Computed values

Calculations on the reaction Ru(PhEt)* → Ru(cyclo[C(CH2CH2)CHCHCHCHCH])* + H* on Ru(10-15) (PhEt: ethylbenzene) with harmonic transition-state theory on r²SCAN+rVV10//rev-vdW-DF2 (remark: the same calculation in rev-vdW-DF2 missed its lab check on barriers; an adsorbate's ring lies on the surface, and has nearly left its metal) yield a log10 of the forward rate constant in s⁻¹ (200 °C) of 8.8, a log10 of the forward rate constant in s⁻¹ (300 °C) of 9.4 and a log10 of the forward rate constant in s⁻¹ (400 °C) of 9.9.

Calculations on the band of the wag of NH2 bonded to Si (mixed with the motion of the slab's own bonds; 6 modes per cell) on β-phase Si3N4 (10-10) surface with areal densities of 4.5 NH2/nm² and 4.5 NH/nm² (1.3 nm² per periodic cell) with r²SCAN+rVV10 (remark: such values missed their lab check in r2SCAN+rVV10; less sure, as it couples to atoms that were held) yield a harmonic wavenumber (intensity-weighted mean) of 704 cm-1.

With harmonic transition-state theory on optB88-vdW//rev-vdW-DF2, we obtain for the reaction HN(CH3)2* → N(CH3)2* + H* on Al-terminated γ-TiAl(110) precovered with 8.8 C per nm² (1.37 nm² cell) (remark: the same calculation in rev-vdW-DF2 missed its lab check on clean surfaces' barriers; the layer has a lower arrangement that the search missed; the surface itself rearranges; counts from the reactant's rearranged layer; may include a further rebuilding of the surface; the layer is metastable; any barrier to entering the layer is left out) a log10 of the reaction probability per collision from the gas (300 °C, if the layer doesn't block it) of 0.0.

With r²SCAN+rVV10 on r²SCAN geometries, we obtain for cleavage on the (0001) plane of TaN (P-62m) (ε-phase structure, a cut that shares one atomic plane's atoms between the two sides, with N outermost on one side and Ta and N on the other) (remark: not checked against measurements; r2SCAN probably overstates the clean faces' magnetism) a relaxed work of separation (both faces together, in the 1×1 cell) of 7.41 J/m².

With PBEsol on HSE06 geometries, we obtain for Al substituting for In next to N substituting for O in bixbyite indium oxide (charge +2, spin 1/2, on the In site with 6 O at a mean 2.19 Å, about C1 symmetry, nucleus: In with 6 O at 2.10 to 2.28 Å, 3.18 Å from the atom with the most spin) (remark: the isotropic part lacks core polarization) an isotropic ¹¹⁵In hyperfine coupling a of 58.6 MHz and an axial ¹¹⁵In hyperfine coupling b (A∥ = a + 2b) of 5.12 MHz.

With harmonic transition-state theory on optB88-vdW//rev-vdW-DF2, we obtain for the surface reaction CH3CH(CH3)OH_ads → CH3CH(CH3)O_ads + H_ads on Mo(110) with 8.0 × 10¹⁴ cm⁻² of preadsorbed Cl (slab cell with a surface area of 1.12 nm²) (remark: the same calculation in rev-vdW-DF2 missed its lab check on clean surfaces' barriers; the layer rearranges into a higher form than its reference, and a lower one may exist; may be too fast, as any rise to the separated fragments isn't counted) a log10 of the forward rate constant in s⁻¹ (200 °C) of 6.2, a log10 of the forward rate constant in s⁻¹ (300 °C) of 7.3 and a log10 of the forward rate constant in s⁻¹ (400 °C) of 8.2.

Calculations on interstitial O near the interface of amorphous SiO2 on amorphous InGaZnO4 (4.7 Å into the amorphous InGaZnO4 from interface 1, bonded to 1 In + 1 O + 1 Zn at charge +2, bonded to 1 Ga + 1 In + 1 Zn at charge -2) with HSE06 (remark: one site in one model) yield a net spin moment (charge state +2) of 0.00 μB, a length of the O atom's shortest bond, to O (charge state +2) of 1.455 Å and an intrinsic atomic orbital (IAO) charge of the O atom (charge state +2) of -0.54 e.

Calculations on a substrate-free (0001) slab of 6 cation planes cut from hexagonal La2O3 (space group P-3m1) (indexed on a 3.9 × 3.9 × 6.1 Å cell, 2×2 cell, bare, doped with 2 N for O and 1 O vacancy per 53 Å² cell, dopants in the second cation layer) with PBEsol on r²SCAN+rVV10 geometries (remark: the same calculation in r2SCAN+rVV10 missed its lab check) yield a segregation energy from the film's middle (negative if favorable) of 0.002 eV per N.

With r²SCAN+rVV10, we obtain for a shorted capacitor of polar (Pca21) Hf0.5Zr0.5O2 (111) between Pt(111) electrodes (6 cation planes thick, ordered alloy, fcc Pt strained to fit the film, abrupt single-domain model, polarization counted from cubic fluorite, with 1 O added for each outermost cation at its top interface, polarized toward the top interface) (remark: not checked against measurements; an electrode reconstructed) an out-of-plane zero-field polarization of the structure in the film's middle (counted from cubic fluorite) of 39.8 μC/cm², an electric displacement field in the film's middle of 42.2 μC/cm² and an out-of-plane strain in the film's middle (relative to the bulk at the same in-plane lattice) of -0.1 %.

With RPBE on r²SCAN geometries, we obtain for the recoil ejection of Cl from the surface of (110) surface of aluminum, initially bare, with 1.1 chlorine atoms added per square nanometer (topmost Cl, bonded to 1 surface Al atom, initial velocity along the outward normal, 0.90 nm² supercell, T = 0 K) (remark: the same calculation in r2SCAN missed its lab check on differences between elements' cohesive energies) a frozen-atom removal energy (to take neutral Cl far away with every atom frozen) of 3.54 eV.

With r²SCAN, we obtain for an O atom (bonded to 2 Ga and 1 Zn; to 2 Ga and 2 Zn without the defect; 2.68 Å from the defect) at an O vacancy holding one H (charge +1; as H on metal; the missing O was bonded to 2 Ga and 2 Zn; nearest metals Ga at 2.2 Å, Zn at 2.4 Å, Ga at 2.4 Å, Zn at 2.6 Å and Ga at 3.5 Å) in amorphous Ga-Zn oxide (Ga:Zn = 2:1) (remark: such values missed their lab check; a learned potential made the glass) a quadrupole coupling C_Q of ¹⁷O of 5.14 MHz and a field-gradient asymmetry η of 0.41.

With r²SCAN+rVV10, we obtain for the band of the bend of GeH bonded to Ge and two Si (2 modes per cell) at the reacting site after the step SiHCl3(g) → SiCl3* + H* (at the two atoms of one dimer (bare Ge and bare Ge)) on silicon (001) (clean, 2x1 reconstruction) (2.4 nm² per periodic cell) (remark: the product may have lower forms) a harmonic wavenumber (intensity-weighted mean) of 559 cm-1 and a harmonic wavenumber with D in place of H of 400 cm-1.

Calculations on an H atom (neighbours Ga at 1.69 Å (which has 3 O), Zn at 1.76 Å (3 O); nearest O at 2.62 and 2.73 Å) at an O vacancy holding one H (charge 0; as H on metal; the missing O was bonded to 1 In, 1 Ga and 2 Zn; nearest metals Ga at 1.9 Å, Zn at 2.0 Å, Zn at 2.3 Å, In at 2.8 Å and Ga at 3.6 Å) in amorphous In-Ga-Zn-O (In:Ga:Zn = 1:3:6) with r²SCAN (remark: not checked against measurements; a learned potential made the glass; it may ionize in a larger cell; this form is never the stable one in HSE06) yield an isotropic ¹H hyperfine coupling of 13.7 MHz, a principal ¹H hyperfine value (smallest in size) of 11.3 MHz, a principal ¹H hyperfine value (middle in size) of 11.5 MHz and a principal ¹H hyperfine value (largest in size) of 18.3 MHz.

Calculations on gaseous Sc(CH3C(O)CHC(CH2)O)(acac)2 (acac: acetylacetonate) with ωB97X-D3(BJ) yield a dipole moment of 0.65 D.

Calculations on the aqueous-phase oxidation of In(OH)2(H2O)-AsH2 (a model cluster for InAs) with Br2 at the In-As bond (stepwise oxidation mechanism, 3 additional explicit waters, etchant concentration 1 mol/L) with r²SCAN-D4/SMD//B3LYP-D4 (remark: this method missed its lab check; no saddle was found, so a constrained structure stands in for it; includes the metal's uptake of water; the metal may hold too few waters) yield a Gibbs energy of the first transition state relative to the separated reactants (As-Br forms and Br-Br breaks, 25 °C) of 1.9 kJ/mol.

Calculations on Ti substituting for Hf next to N in an interstitial position in baddeleyite-type hafnium oxide (M_tot = 1 μ_B at q = 0, M_tot = 0 μ_B at q = -1) with HSE06 + one-dimensional multiphonon theory (remark: one charge is never the lowest (negative U); depends on where the coupling is taken; such values missed their lab check badly, and real capture can be far faster) yield a direct multiphonon capture cross-section at 300 K (electron capture at charge 0) of 3.4e-21 cm², a direct multiphonon capture cross-section at 150 K (electron capture at charge 0) of 2.9e-22 cm², a direct multiphonon capture cross-section at 450 K (electron capture at charge 0) of 3.1e-20 cm², a direct multiphonon capture coefficient at 300 K (electron capture at charge 0) of 3.2e-14 cm³/s and an activation energy of the capture cross-section near 300 K (electron capture at charge 0) of 0.13 eV.

Calculations on polar orthorhombic (Pca21) Hf0.5Zr0.5O2 with Ba on 3.12% of the cation sites and Ta on 6.25% of the cation sites (stress-free, one quasi-random Zr15Hf14Ta2BaO64 cell) with LDA (remark: not checked against measurements) yield a calculated band gap (counting any defect levels) of 3.32 eV.

Calculations on Pt on Al's site in wurtzite AlN (P63mc) (charge -2, spin 1/2, about C1 symmetry, nucleus: Pt with 3 N at 2.06 to 2.18 Å, part of the defect and with the most spin) with PBEsol on HSE06 geometries (remark: transition-metal guests' couplings missed their lab check; the orbital term is left out, and may be large) yield an axial ¹⁹⁵Pt hyperfine coupling b (A∥ = a + 2b) of -257 MHz.

Calculations on the bimolecular gas-phase addition step HCOOH + WOF4 → W(HCOO)(OH)F4 with ωB97X-D3(BJ) (remark: a species has a lower isomer) yield a Hirshfeld charge on the W in the product of 0.94 e.

With HSE06, we obtain for P substituting for Si next to a missing Si atom in 3C-silicon carbide (at the energy minimum of the migration path) (remark: a rival form or path lies close; not checked against measurements) a lowest principal value of the elastic dipole (positive if it expands the crystal) (charge 0) of -34.8 eV, a middle principal value of the elastic dipole (positive if it expands the crystal) (charge 0) of -7.8 eV and a highest principal value of the elastic dipole (positive if it expands the crystal) (charge 0) of 2.0 eV.

With PBEsol ΔSCF on r²SCAN+rVV10 geometries, we obtain for a surface Si atom (bonded to Si and 3 Ti, and to N of the adsorbate; 0.1 Å above the adsorbate-free surface's top heavy atom) beside intact adsorbed SiH2(NHtBu)2 on bare C54-TiSi2(001) (coverage 0.64 per nm²) (remark: its lab check passed, but had no case like this; the thin slab distorts; the surface is metastable, as it has a lower form; at best metastable, as a reacted form is lower) a core-level Si 2p3/2 binding energy (from the Fermi level, calibrated to one measured line) of 99.74 eV and a core-level Si 2p3/2 binding-energy shift (relative to the substrate's own line) of 0.58 eV.

Calculations on the product-side complex along the gas-phase abstraction path from NiCl2 + SiCl3 to NiCl + SiCl4 (doublet spin state) with ωB97X-D3(BJ) yield an entropy at 298 K and 1 bar relative to the separated reactants of -151.0 J/(mol K), a Ni-Cl distance (additional bond between the two reactants) of 2.40 Å, a Ni-Cl Mayer bond order (additional bond between the two reactants) of 0.32, a Ni-Si distance (additional bond between the two reactants) of 2.51 Å, a Ni-Si Mayer bond order (additional bond between the two reactants) of 0.27 and a total Hirshfeld charge on the first reactant's atoms of -0.29 e.

With r²SCAN, we obtain for H interstitial near the polar-face interfaces of SiO2 on 4H-SiC, model 3 (3.1 Å into the amorphous SiO2 from interface 1, the Si face, (0001), of 4H-SiC against SiO2, bonded to 1 O at charge +1, bonded to 1 Si at charge -1, Fermi level at the VBM of 4H-SiC, against H2 molecules) (remark: one site in one model; its rebonding leaves an atom further out short of a bond; the defect moves or rebonds away from this site; not checked against measurements) a formation energy (charge 0) of 1.55 eV.

Calculations on one impact of a neutral 50 eV Ar atom on pristine TiN(100) (incident at 75° from the normal, on a line that passes 1.63 Å from N at the top and 1.45 Å from Ti 0.2 Å below the top, slab at 0 K, depths below the host's highest atom, negative above it) with r²SCAN molecular dynamics (remark: one trajectory, not a mean) yield a gain in potential energy (at 0.8 fs) of -0.02 eV, a gain in potential energy (at 5 fs) of -0.03 eV, a gain in potential energy (at 9.2 fs) of -0.04 eV, a gain in potential energy (at 13.4 fs) of -0.04 eV, a gain in potential energy (at 17.6 fs) of -0.03 eV and a gain in potential energy (at 21.8 fs) of -0.03 eV.